| compound | space group | functional | E_form [eV atom⁻¹] |
|---|---|---|---|
| KCu4Ga2 | R-3m | r2SCAN+rVV10 | 0.00 |
| Cs2CoO3 | Cmcm | r2SCAN+U | -1.33 |
| L12 TaRh3 | - | DFT (PBE) | -0.61 |
| MnNi2Be2 | I4mm | DFT (r2SCAN) | -0.32 |
| Mn5O4F2 | C2 | r2SCAN+U | -2.19 |
| T-phase bismuth ferrite | - | r2SCAN+rVV10 | -1.53 |
| Ni6V2O11 | R-3 | r2SCAN+U | -1.51 |
| Ta2VO6 | Pnnm | DFT (r2SCAN) | -2.93 |
| BiVO3 | P21/c | r2SCAN+U | -1.93 |
| Sm30O44(O2) | C2/m | DFT (r2SCAN) | -3.65 |
| MnThO | P4/nmm | r2SCAN+rVV10 | -1.80 |
| h-zirconium ruthenium phosphide | P-62m | DFT (r2SCAN) | -1.20 |